optB88-vdW gives a neutral vacancy on the Au sublattice (V_Au) in AuBa2Sb (P4/mmm) (32-atom simulation cell, with respect to the elemental phases) (remark: doubtful: it includes the strain energy of another functional's geometry) an E_form of 1.07 eV.
N12 gives a neutral vacancy on the In sublattice (V_In) (site 1 of 2) in Ga2In3N8Sc3 (C2/m) (48-atom simulation cell, with respect to the elemental phases) (remark: doubtful: it includes the strain energy of another functional's geometry) an E_form of 3.72 eV.
HSE06 predicts that a neutral Sc-on-Ba antisite (Sc_Ba) in BaHfO6Sc2 (Pmc21) (40-atom simulation cell, with respect to the elemental phases) (remark: doubtful: it includes the strain energy of another functional's geometry) has an E_form of 0.71 eV.
SevenNet-l3i5 (machine-learned potential) gives a neutral vacancy on the Hf sublattice (v_Hf) in HfN6Nb2V3 (P3m1) (48-atom simulation cell, with respect to the elemental phases) an E_form of 1.99 eV.
LDA predicts that neutral interstitial C (C_i) in C2CsPtRb (P3m1) (30-atom simulation cell, with respect to the elemental phases) (remark: doubtful: it includes the strain energy of another functional's geometry) has an E_form of 2.62 eV.
PBEsol gives a neutral vacancy on the Al sublattice (V_Al) in AlMgPt2 (I4/mmm) (32-atom simulation cell, with respect to the elemental phases) an E_form of 2.00 eV.
PET-MAD-S 1.6 (machine-learned potential) predicts that a neutral La vacancy in MgLa2YN (P4/mmm) (30-atom cell, from the pure elements) has an E_form of 2.27 eV.
r2SCAN+rVV10 predicts that a neutral Cd vacancy in Pb4Cd2Se5Te (P-3m1) (36-atom cell, from the pure elements) (remark: doubtful) has an E_form of 2.21 eV.
PBEsol gives a neutral Mg-on-Co antisite (Mg_Co) in CoMgRuV (F-43m) (32-atom simulation cell, with respect to the elemental phases) an E_form of 1.53 eV.
vdW-DF2 gives a neutral vacancy on the Rh sublattice (V_Rh) in MgMoRh2 (P4/mmm) (32-atom simulation cell, with respect to the elemental phases) (remark: doubtful: it includes the strain energy of another functional's geometry) an E_form of 1.77 eV.
PBEsol gives a neutral Nb-on-W antisite (Nb_W) in Mo8NbW2 (C2/m) (33-atom simulation cell, with respect to the elemental phases) an E_form of -0.34 eV.
SevenNet-0 (machine-learned potential) predicts that a neutral In vacancy in Ti4ZnInN2 (P-6m2) (32-atom cell, from the pure elements) has an E_form of 1.18 eV.
HSE06 gives a neutral vacancy on the N sublattice (V_N) (next to 4 Ti) in N2TiW (P3m1) (32-atom simulation cell, with respect to the elemental phases) (remark: doubtful: it includes the strain energy of another functional's geometry) an E_form of 3.16 eV.
r2SCAN+D3(BJ) gives a neutral vacancy on the Se sublattice (v_Se) (site 2 of 4) in S2Se2VW (P3m1) (36-atom simulation cell, with respect to the elemental phases) an E_form of 2.98 eV.
MACE-MPA-0 (machine-learned potential) predicts that a neutral vacancy on the O sublattice (V_O) (4-fold site) in LaO6SrTi2 (I-42m) (40-atom simulation cell, with respect to the elemental phases) has an E_form of 6.35 eV.
HSE06 predicts that neutral interstitial Pd (Pd_i) in InPd2RhSn2Y3 (Cm) (27-atom simulation cell, with respect to the elemental phases) (remark: doubtful: it includes the strain energy of another functional's geometry) has an E_form of 1.14 eV.
PBEsol gives a neutral In-on-Y antisite in CaYPt4In2 (P-6m2) (32-atom cell, from the pure elements) an E_form of 2.30 eV.
r2SCAN+D3(BJ) gives neutral interstitial As (As_i) in AsC2Ti3 (P63/mmc) (48-atom simulation cell, with respect to the elemental phases) (remark: doubtful: it includes the strain energy of another functional's geometry) an E_form of 4.90 eV.
HSE06 predicts that a neutral Fe-on-Zn antisite (Fe_Zn) (next to 4 Ni and 8 Zn) in FeNiZn2 (P4mm) (32-atom simulation cell, with respect to the elemental phases) (remark: doubtful: it includes the strain energy of another functional's geometry) has an E_form of 0.19 eV.
PBEsol predicts that a neutral O interstitial defect (O_i) in CsF6LiZr (P312) (27-atom simulation cell, with respect to the elemental phases) has an E_form of 2.36 eV.
LDA predicts that a neutral vacancy on the C sublattice (V_C) in CSi3 (Cmcm) (in the carbon-rich limit, using a cell of 32 atoms) (remark: doubtful: it includes the strain energy of another functional's geometry) has an E_form of 0.65 eV.
r2SCAN+D3(BJ) predicts that a neutral O vacancy (site 1 of 2) in H3CuZnO3Cl (P21/m) (36-atom cell, from the pure elements) has an E_form of 3.21 eV.
GAM gives a neutral Y-on-In antisite (Y_In) in InSn2Y2 (P4/mbm) (30-atom simulation cell, with respect to the elemental phases) (remark: doubtful: it includes the strain energy of another functional's geometry) an E_form of -1.82 eV.
HSE06 gives a neutral Cu-on-Ru antisite (Cu_Ru) in Al4Cu3Ru (P4/mmm) (32-atom simulation cell, with respect to the elemental phases) (remark: doubtful: it includes the strain energy of another functional's geometry) an E_form of 1.25 eV.
r2SCAN+rVV10 predicts that a neutral Sb-on-Co antisite (Sb_Co) in CoFeSb2Ti2 (R3m) (24-atom simulation cell, with respect to the elemental phases) has an E_form of 3.66 eV.
r2SCAN+rVV10 gives a neutral vacancy on the Al sublattice (V_Al) (next to 10 Al and 2 Mn) in Al5Mn (P-62m) (in the manganese-rich limit, using a cell of 36 atoms) (remark: doubtful: the cell isn't fully relaxed) an E_form of 0.13 eV.
MACE-MPA-0 (machine-learned potential) gives a neutral H interstitial defect (H_i) in MoP4Ta2W (P-6m2) (32-atom simulation cell, with respect to the elemental phases) an E_form of 0.12 eV.
LDA predicts that a neutral Pd-on-Ga antisite (Pd_Ga) in Ga2PdRu (Fm-3m) (32-atom simulation cell, with respect to the elemental phases) (remark: doubtful: it includes the strain energy of another functional's geometry) has an E_form of 0.61 eV.
LDA predicts that a neutral Zn-on-Pd antisite (Zn_Pd) in PdSr2Zn (R3m) (28-atom simulation cell, with respect to the elemental phases) (remark: doubtful: it includes the strain energy of another functional's geometry) has an E_form of 1.18 eV.
r2SCAN+rVV10 predicts that a neutral vacancy on the Ag sublattice (V_Ag) (site 1 of 2) in Ag2BaGeSSe3 (P1) (32-atom simulation cell, with respect to the elemental phases) (remark: doubtful: it includes the strain energy of another functional's geometry) has an E_form of 0.47 eV.
MACE-MPA-0 (machine-learned potential) gives a neutral vacancy on the S sublattice (V_S) (site 1 of 2) in CsS2Sc (R3m) (28-atom simulation cell, with respect to the elemental phases) an E_form of 3.24 eV.
OFR2 gives a neutral Pd-on-Ga antisite (Pd_Ga) in Ba2GaPdRh (P4/nmm) (30-atom simulation cell, with respect to the elemental phases) (remark: doubtful: it includes the strain energy of another functional's geometry) an E_form of 1.61 eV.